2H-TaLiS2 by r2SCAN → total magnetic moment per atom 0.00 μB per atom
AlSbO4 in I4_1md, #109 by r2SCAN → theoretical Kane energy at the minimum direct band gap 0.00 eV
La2ZnSiO6 in P-1 by PBEsol → E_f -2.94 eV/atom
CuTaSi in P-62m, #189 by r2SCAN → theoretical density 10.87 g/cm³, energy relative to competing phases 141 meV/atom, cohesive energy 5.81 eV/atom, DOS at E_F 0.84 per eV per atom
NiFeZr2Sb2 in I-42d, #122, temperature: 600, bands: hse06, doping: 21 by Boltzmann transport with scattering in proportion to the density of states (r²SCAN's bands fitted to HSE06's, with spin-orbit coupling) → n-type Seebeck coefficient S (n = 10²¹ cm⁻³, T = 600 K, τ⁻¹ ∝ DOS) -40 μV K⁻¹, S (p-type, 10²¹ cm⁻³, 600 K, 1/τ ∝ DOS) 137 μV K⁻¹
Cs2Cd3Te4 in Ibam, carriers: both by HSE06 → minimum vertical separation between the two lowest conduction bands near the CBM (HSE06) 0.39 eV, minimum vertical separation between the two lowest conduction bands near the CBM (HSE06, up to 5 eV) 0.39 eV
Ca2GeSe4 in Pnma, #62 by HSE06 → theoretical direct gap E_g^dir 2.88 eV
InMg2B2 in P-6m2, #187 by r2SCAN → theoretical density 4.26 g/cm³, energy relative to competing phases 25 meV/atom, cohesive energy 3.78 eV/atom, DOS at E_F 0.15 per eV per atom
Ga2MgAs2S4 in R-3m, #166 by r²SCAN with spin-orbit coupling → signed inversion gap at the r2SCAN level (positive if normal, negative if inverted) 1.28 eV
V3AlO9 in C2/c, #15 by r²SCAN+U → E_f -2.52 eV/atom
Sc4O3 in Cmmm, #65, spin-orbit: if heavy by linear response in r²SCAN → r2SCAN electron-phonon coupling constant λ including any spin-orbit correction 0.70
VLiO3 in R3c, #161 by r²SCAN+rVV10 → shear modulus of elasticity 51 GPa, E 133 GPa
Ti4Co3CaO12 in R3, #146 by r²SCAN+U (remark: without LO-TO splitting) → highest optical phonon frequency at Γ 762 cm-1
ZnCd2HgSb4 in P2_1, #4, temperature: 600, bands: hse06, carriers: holes, doping: 19 by phonons at Γ and the response to a field (r²SCAN) → zero-frequency dielectric constant ε(0) given to AMSET 35.3, effective polar optical phonon energy ħω_po 10 meV
SrGe2O5 in P-1, #2, wavelength: 193, thickness: 2000, diameter: 80, bias: 5, gap: HSE06, bands: semilocal by AMSET (on r²SCAN's bands) → electron mobility (μ_e) in the PD 92.1 cm²/Vs, photodiode hole mobility μ_h 2.4 cm²/Vs
Nb2B2C in R-3m, #166 by r²SCAN with the coupling to phonons → electronic heat capacity coefficient γ_el (r2SCAN functional) 7.25 mJ/(mol K²)